BaAgGa6 (P4/mmm) (gap: HSE06) was studied in r2SCAN, with independent particles, where its absorber thickness for OD = 3 at λ = 193 nm equals 61 nm, its film n at 193 nm equals 0.66 and its k_film(193 nm) equals 1.90.
Within r2SCAN meta-GGA, LiNaO4Zn3 (No. 8) is found to have a ρ of 4.70 g/cc, an energy above the convex hull of competing phases of 11 meV atom⁻¹ and an atomization energy per atom of 3.70 eV/atom.
Within r2SCAN, for the best-conducting or the mean polarisation, Hf2Si (No. 140) (remark: above a zero of ε1 at 2.21 eV that is too damped to count) is found to have a lowest plasmon energy for the most conductive or the average polarisation of 18.76 eV.
Experimentally, HfS2 (P-3m1) has a refractive index of 2.49. Within r2SCAN with independent particles and HSE06's gap, at long wavelengths, CdI2-type HfS2 is found to have a long-wavelength birefringence in the independent-particle approximation of 0.363 and a n(0) (IPA) of 2.75.
Cu2ScSe3 (No. 12) was studied in r2SCAN meta-GGA, where its calculated band gap equals 0.0 eV.
Within r2SCAN meta-GGA, GaN2Y3 (No. 194) is found to have an average volume per atom of 18 Å3/atom.
Within Meep, on r2SCAN with the gap of HSE06, rock-salt NSc is found to have a WGP extinction ratio at 248 nm of 26.9 dB and an optical transmission through the wire-grid polarizer (WGP) at 248 nm of 48 %.
Within r2SCAN meta-GGA, a (105)-oriented Pd3Pt2 surface (No. 139) is found to have a workfunction of 5.4 eV.
Within r2SCAN meta-GGA, a (11-26)-oriented Ta6Zn7 surface (No. 166) is found to have an E_surf of 2.4 J/m2.
Within Meep, on PBEsol, Cu3La4Pd (No. 25) (gap: HSE06, wavelength: 365, period: 100, width: 30, height: 150) is found to have a WGP extinction ratio at 365 nm of 24.7 dB and an optical transmission through the wire-grid polarizer (WGP) at 365 nm of 65 %.
P3Pd3Zr2 (No. 62) was studied in r2SCAN meta-GGA, where its average volume per atom equals 16 Å3/atom.
O6SrTeZr (No. 149) was studied in r2SCAN meta-GGA, where its formation energy equals -2.5 eV/atom.